DFT results

[PET-MAD-S 1.6 (machine-learned potential)] RuPt2Zn (space group P4/mmm): volume = 14.5 Å³/atom
[DFT-LDA] NbV2 (space group Fd-3m): volume = 14.4 Å³/atom